crystal; symmetry; case; theory; result
RaNd2BeO5; I4/mcm, No. 140; -; r2SCAN; "mass per unit volume 8.06 g/cm3; formation energy with respect to competing phases 31 meV/atom"
Cs2NaNiPd2RhTe6; C2/m; temperature: 300, bands: hse06, carriers: holes, doping: 19; perturbation theory (r2SCAN); electronic dielectric constant supplied to AMSET 11.8